Calculated properties

According to HSE06-D3(BJ)//r2SCAN+rVV10, the reaction BH2* → BH* + H* (decomposition of an adsorbed fragment; the group's H moves to a surface Si atom that is three or more bonds from its site, and its B atom bonds to a surface Si atom that is two bonds from its site) at the two atoms of one dimer (Si-BH2 and Si-H) on otherwise adsorbate-free Si(001) 2×1 surface with one C atom in the subsurface directly under the adsorption site (2.36 nm² cell) (remark: r2SCAN+rVV10 missed its lab check on barriers; a further reaction gives a lower product; may be too high, as neighbouring dimers tilt alike at a saddle; the surface rearranged as it relaxed) has an activation energy of the reverse reaction of 1.09 eV.
At the r2SCAN+rVV10 level, the reaction SiH3* → SiH2* + H* (further dissociation; following SiH3(NiPr2) → SiH3* + NiPr2*; the grafted Si is bonded to one O of the surface) on clean alpha-Al2O3 (0001) (1.37 nm² cell) shows a net Bader charge of the reacting O atom at the saddle point of -1.69 e, a net Bader charge of the reacting Al atom at the saddle point of 2.55 e, a net Bader charge of the reacting Si atom at the saddle point of 2.92 e and a net Bader charge of the reacting H atom at the saddle point of -0.77 e.
At the r2SCAN level, a defect pair of a Ti atom occupying an Al lattice site and a Ge atom occupying an Al lattice site in wurtzite AlN [P63mc, no. 186] (charge -2, atom: Ti with 4 N at 1.89 to 2.33 Å and 1 Ge at 2.40 Å, part of the defect) shows a ground-state Bader charge of Ti of 1.59 e.
At the r2SCAN with a full core hole level, an O atom (neighbours Ga at 1.78 Å (which has 4 O), Ga at 1.79 Å (5 O); 2.93 Å from the defect) at an O vacancy (charge 0; the missing O was bonded to 3 Ga; nearest metals Ga at 1.4 Å, Ga at 1.5 Å, Ga at 2.1 Å, Ga at 3.2 Å and Ga at 3.3 Å) in amorphous Ga-Zn oxide (Ga:Zn = 5:1) (1 eV broadening, energy scale calibrated to ZnO's measured peak) (remark: such values missed their lab check; a learned potential made the glass) shows a photon energy at which the O K-edge absorption cross section first reaches 0.25 Mb of 531.52 eV, an O K-edge XAS centroid (528–548 eV) of 538.72 eV, a position of the 1st of 3 absorption peaks at the O K edge of 533.6 eV, an O K-edge absorption peak energy (2nd of 3 peaks) of 537.9 eV and an O K-edge photoabsorption peak location (no. 3 of 3) of 545.0 eV.
According to DD-PBE0 on HSE06 geometries, a defect pair of a Mg atom occupying an In lattice site and a Ga atom occupying an In lattice site in bixbyite In2O3 (charge 0, spin 1/2, on the In site with 6 O at a mean 2.18 Å and the In site with 6 O at a mean 2.19 Å, about C1 symmetry, nucleus: O with 1 Ga at 2.15 Å, 1 Mg at 2.15 Å and 1 In at 2.33 Å, with the most spin) (remark: a lower, rearranged state exists) has an isotropic ¹⁷O hyperfine constant A_iso of -47.5 MHz, a ¹⁷O anisotropic hfi parameter (A∥ − a)/2 of -114 MHz, an e²qQ/h for ¹⁷O of -13.0 MHz and a Voronoi atomic spin population ρ of 0.764 electrons.
According to RPBE//rev-vdW-DF2, the elementary step SiH2I2* → SiH2I* + I* on δ-phase Ni2Si(100) in the b < a < c axis setting (Ni termination) with Cl pre-adsorbed at 5.7 per nm² (1.05 nm² cell) (remark: an adsorbed state may be short-lived; it may split as it lands) has an activation energy from the adsorbed reactant of 0.46 eV.
According to PBE0-D3(BJ) on r2SCAN+rVV10 geometries, the reaction Si-O + NH3 → Si-NH2 + H-O of one molecule with one Si-O bond in low-density SiO2 glass (at the bond with the lowest transition state found) (remark: barely checked against measurements; the glass is a bond-switching model; probably about 0.2 eV too low, to judge by coupled cluster on molecules) has an E_act with respect to the molecule's most favorable state next to the bond of 1.42 eV.
At the LDA level, polar orthorhombic (Pca21) HfO2 with Sc on 6.25% of the cation sites and compensating vacancies on 1.56% of the O sites ((111) film at 0% biaxial strain, one quasi-random Hf30Sc2O63 cell, uniform polarization reversal with oxygen crossing the cation planes, through Pbcm) (remark: the same calculation in r2SCAN+rVV10 missed its lab check; real films switch at far lower fields) shows a forward intrinsic coercive field (maximum-slope estimate from the switching path) of 19.8 MV/cm and an ideal coercive field from the steepest point of the switching energy profile, backward of 19.2 MV/cm.
According to G0W0@ωB97X-D3(BJ)//ωB97X-D3(BJ), gaseous InMe(OMe)2 (name: dimethoxo(methyl)indium) (remark: not checked against measurements) has an ionization energy of occupied level 14, counted from the highest, degenerate levels grouped of 29.7 eV.
According to rev-vdW-DF2, N2O adsorbed on a Ru(0001) slab already carrying 1.9 chd per nm² (1.59 nm² cell, chd: 1,3-cyclohexadiene) (remark: this method missed its lab check on clean surfaces) has a surface binding energy of the adsorbate, E_b (negative if bound) of -1.60 eV.
At the G0W0@ωB97X-D3(BJ)//ωB97X-D3(BJ) level, gaseous SnH(OH)2 (name: hydridodihydroxotin) (remark: not checked against measurements) shows an ionization energy of occupied level 1, counted from the highest, degenerate levels grouped of 8.9 eV, an ionization energy of occupied level 2, counted from the highest, degenerate levels grouped of 11.3 eV, an ionization energy of occupied level 3, counted from the highest, degenerate levels grouped of 11.5 eV, an ionization energy of occupied level 4, counted from the highest, degenerate levels grouped of 11.7 eV, an ionization energy of occupied level 5, counted from the highest, degenerate levels grouped of 11.9 eV and an ionization energy of occupied level 6, counted from the highest, degenerate levels grouped of 12.4 eV.
According to r2SCAN, the 12 O atoms (those within 4 Å of the defect) at an O vacancy (charge 0; the missing O was bonded to 3 In and 1 Zn; nearest metals In at 1.7 Å, In at 2.2 Å, Zn at 2.3 Å, In at 2.7 Å and Zn at 3.4 Å) in amorphous In-Zn oxide (In:Zn = 2:1) (remark: not checked against measurements; a learned potential made the glass; it may ionize in a larger cell) has an average O 1s XPS binding-energy shift (initial-state approximation, referenced to the same atoms without the defect) of 0.00 eV.
According to LAK on r2SCAN geometries, iodine-doped SnO2 (space group P42/mnm) with 2.08% of the oxygen substituted (1.1×10²¹ dopant atoms/cm³) (periodic array of neutral dopants, at the undoped r2SCAN lattice, site symmetry m, no spin-orbit coupling) (remark: the same calculation in HSE06 missed its lab check; another form is close in energy, and other methods may prefer it) has a theoretical band gap change of the undoped host at the same electron concentration in a jellium background of -0.002 eV, an increase in the optical gap ΔE_g,opt (undoped host, equal electron density in jellium) of 1.446 eV, an electron effective mass from the plasma frequency (undoped host in jellium, same n) of 0.407 m_e and an unscreened plasma energy ħω_p of the undoped host at the same electron density in jellium of 1.97 eV.
According to r2SCAN, the 4H polytype of SiC (P6₃mc) with selenium substituted for 2.78% of its silicon atoms (1.3×10²¹ dopants per cm³) (periodic array of neutral dopants, site beside 4 C (quasi-cubic), at the undoped r2SCAN lattice, site symmetry 3m) (remark: not checked against measurements; another form is close in energy, and other methods may prefer it) has a Δc/c upon cell relaxation of 0.309 %, an in-plane lattice strain (⊥ c) on relaxing the cell of 0.461 %, a doping-induced linear strain coefficient β (ε = βN) of 3.05 Å3 and a theoretical bandgap shift caused solely by the dopants' lattice strain of 0.009 eV.
At the LAK on r2SCAN geometries level, Li-substituted ZnTe (F-43m, 3.12% Li occupancy on the Zn site, 5.6×10²⁰ cm⁻³) (periodic array of neutral dopants, at the undoped r2SCAN+rVV10 lattice, no spin-orbit coupling) (remark: not checked against measurements) shows a band velocity at the Fermi surface normalized to the undoped band's (corrected for the dopant array's band folding) of 0.97, a Bloch character of the unfolded band at the Fermi energy of 98 %, a site-projected band weight on Li (Fermi surface) of 0.4 % and a percentage contribution of the replaced atom to the undoped band at the Fermi level of 0.6 %.
At the r2SCAN level, an O atom (bonded to 1 Ga and 3 Zn; 3.70 Å from the defect) at interstitial H (charge +1; as a hydroxyl; nearest metals Zn at 2.4 Å, Zn at 2.4 Å, Zn at 2.5 Å, Ga at 2.6 Å and Zn at 2.6 Å) in amorphous In-Ga-Zn oxide (In:Ga:Zn = 1:3:6) (remark: such values missed their lab check; a learned potential made the glass) shows an electric quadrupole coupling constant C_Q of the O-17 nucleus of -4.32 MHz and an electric-field-gradient (EFG) asymmetry η of 0.39.